First-principles data

Formula, Symmetry, Case, Functional, Remark, Result
beta-Ga₂Se₃, Cc, -, PBEsol-1/2, -, E_g^dir − E_g (PBEsol-1/2) 0.00 eV
CuIn2AsTe2, I-4m2, -, HSE06+D3, -, computed minimum direct band gap 0.78 eV; computed band-gap energy (incl. SOC) 0.58 eV; crystal density 6.07 g cm⁻³; E_compound − E_competing phases 3 meV per atom
La₂O(CN₂)₂, C2/c, -, "the study of doping limits (r²SCAN, against HSE06's band edges)", -, E_C − E_F at the n-type doping limit 1.49 eV; p-type doping limit above the VBM 2.28 eV
V₆GeSi, Pm3̄, -, PBEsol, -, volume 12.8 Å³/atom
alpha-ZrNI, Pmmn, (001) surface, r²SCAN+D4, -, ionization energy 6.15 eV
γ-Nb₄N₃(001) surface, -, -, PBEsol, -, E_surf 1.94 J m-2
silver phosphide (AgP₂), P2₁/c, -, evGW0, -, computed electronic band gap 1.22 eV
BaTiSi₃O₉(101̄0) surface, P6̄c2, -, r²SCAN, may be polar, E_surf 1.45 J m-2
K2ThF6, P-62m, -, HSE06, -, computed minimum direct band gap 9.05 eV; computed band-gap energy (incl. SOC) 8.86 eV
zirconium indium nitride (Zr₂InN), P6₃/mmc, -, r²SCAN, -, enthalpy of formation -1.22 eV atom⁻¹
GaOF, Pnma, -, r²SCAN, -, volume 11.3 Å³/atom
barium neodymium sulfide (BaNd₂S₄), Pnma, (101) slab, r²SCAN, -, E_surf 0.66 J m-2